trigonal Pt$_{2}$Al$_{3}$ [#164], scandium replacing platinum, substitution level 1/18; AM05; density of states within about 0.4 eV of the Fermi level 0.240 states/eV per atom
Hf3Ge2 [P4/mbm], W substituting for Ge, 1 in 12; optPBE-vdW; density of states within about 0.4 eV of the Fermi level 0.660 states/eV per atom
monoclinic ordered MgSe$_{0.5}$S$_{2.5}$ [#15]; rMGGAC; density of states within about 0.4 eV of the Fermi level 0.343 states/eV per atom
hexagonal BaSr$_{2}$Ga$_{2}$Al$_{3}$ [#194], mercury replacing gallium, substitution level 1/8; PBEsol; density of states within about 0.4 eV of the Fermi level 0.466 states/eV per atom